[PBE0-D3(BJ)//ωB97X-D3(BJ)] gaseous NiOBr, name: bromooxonickel (remark: the doublet is spin-contaminated, so the true gap may differ much): electronic energy of the doublet relative to the quartet = 0.31 eV
[PBE0-D3(BJ)//ωB97X-D3(BJ)] gaseous Co(O2CH)2, name: bis(formato)cobalt: electronic energy of the doublet relative to the quartet = 0.60 eV
[PBE0-D3(BJ)//ωB97X-D3(BJ)] gaseous Ti(OEt), name: ethoxotitanium (remark: the doublet is spin-contaminated, so the true gap may differ much; a ground state's spin is unsure): electronic energy of the doublet relative to the quartet = 0.19 eV
[B2GP-PLYP-D3(BJ)//ωB97X-D3(BJ)] gaseous RuF2(OH), name: difluoro(hydroxo)ruthenium: electronic energy of the doublet relative to the quartet = 0.28 eV
[r2SCAN-D4//ωB97X-D3(BJ)] gaseous RuF(CO), name: carbonylfluororuthenium (remark: the doublet is spin-contaminated, so the true gap may differ much): electronic energy of the doublet relative to the quartet = 0.39 eV
[PBE0-D3(BJ)//ωB97X-D3(BJ)] gaseous Co(OMe)⁻, quartet, anion of: methoxocobalt (remark: the doublet is spin-contaminated, so the true gap may differ much): electronic energy of the doublet relative to the quartet = 0.60 eV
[r2SCAN-D4//ωB97X-D3(BJ)] gaseous Ir(acac)⁻, quartet, anion of: (acetylacetonato)iridium (remark: a ground state's spin is unsure): electronic energy of the doublet relative to the quartet = -0.01 eV
[r2SCAN-D4//ωB97X-D3(BJ)] gaseous Rh(O)H⁺, quartet, cation of: hydridooxorhodium (remark: the doublet is spin-contaminated, so the true gap may differ much): electronic energy of the doublet relative to the quartet = 0.34 eV
[ωB97M-V//ωB97X-D3(BJ)] gaseous FeI(CO)2, name: dicarbonyliodoiron: electronic energy of the doublet relative to the quartet = 0.49 eV
[ωB97M-V//ωB97X-D3(BJ)] gaseous ReCl4, name: rhenium tetrachloride: electronic energy of the doublet relative to the quartet = 0.18 eV
[B2GP-PLYP-D3(BJ)//ωB97X-D3(BJ)] gaseous TiF, name: titanium monofluoride (remark: the doublet is spin-contaminated, so the true gap may differ much): electronic energy of the doublet relative to the quartet = 0.41 eV
[PBE0-D3(BJ)//ωB97X-D3(BJ)] gaseous WFCl⁻, quartet, anion of: chlorofluorotungsten (remark: the doublet is spin-contaminated, so the true gap may differ much; a ground state's spin is unsure): electronic energy of the doublet relative to the quartet = 0.44 eV
[PBE0-D3(BJ)//ωB97X-D3(BJ)] gaseous NbFCl, name: chlorofluoroniobium (remark: the doublet is spin-contaminated, so the true gap may differ much): electronic energy of the doublet relative to the quartet = 0.61 eV
[ωB97M-V//ωB97X-D3(BJ)] gaseous MoH4⁻, quartet, anion of: molybdenum tetrahydride: electronic energy of the doublet relative to the quartet = 0.31 eV
[B2GP-PLYP-D3(BJ)//ωB97X-D3(BJ)] gaseous TaHCl, name: chlorohydridotantalum (remark: the doublet is spin-contaminated, so the true gap may differ much; a ground state's spin is unsure): electronic energy of the doublet relative to the quartet = 0.16 eV
[r2SCAN-D4//ωB97X-D3(BJ)] gaseous MoF(OH)⁺, quartet, cation of: fluoro(hydroxo)molybdenum (remark: the doublet is spin-contaminated, so the true gap may differ much): electronic energy of the doublet relative to the quartet = 0.51 eV
[r2SCAN-D4//ωB97X-D3(BJ)] gaseous Mo(acac)2⁻, quartet, rearranged, anion of: bis(acetylacetonato)molybdenum (remark: the doublet is spin-contaminated, so the true gap may differ much; a ground state's spin is unsure): electronic energy of the doublet relative to the quartet = -0.15 eV
[PBE0-D3(BJ)//ωB97X-D3(BJ)] gaseous MoF4⁻, quartet, anion of: molybdenum tetrafluoride (remark: the doublet is spin-contaminated, so the true gap may differ much): electronic energy of the doublet relative to the quartet = 0.52 eV
[ωB97M-V//ωB97X-D3(BJ)] gaseous Nb(OH)2, name: dihydroxoniobium (remark: the doublet is spin-contaminated, so the true gap may differ much): electronic energy of the doublet relative to the quartet = 0.48 eV
[B2GP-PLYP-D3(BJ)//ωB97X-D3(BJ)] gaseous TaI2, name: tantalum diiodide (remark: the doublet is spin-contaminated, so the true gap may differ much; a ground state's spin is unsure): electronic energy of the doublet relative to the quartet = 0.19 eV
[ωB97M-V//ωB97X-D3(BJ)] gaseous MoH2Cl2⁺, quartet, rearranged, cation of: dichlorodihydridomolybdenum (remark: a ground state's spin is unsure): electronic energy of the doublet relative to the quartet = 0.16 eV
[ωB97M-V//ωB97X-D3(BJ)] gaseous MoCl3(NCMe)2, name: bis(acetonitrile)trichloromolybdenum: electronic energy of the doublet relative to the quartet = 0.16 eV
[r2SCAN-D4//ωB97X-D3(BJ)] gaseous Ta(NEt2)⁺, quartet, rearranged, cation of: (diethylamido)tantalum (remark: the doublet is spin-contaminated, so the true gap may differ much; a ground state's spin is unsure): electronic energy of the doublet relative to the quartet = 0.23 eV
[r2SCAN-D4//ωB97X-D3(BJ)] gaseous WClBr2, name: dibromochlorotungsten (remark: the doublet is spin-contaminated, so the true gap may differ much): electronic energy of the doublet relative to the quartet = 0.43 eV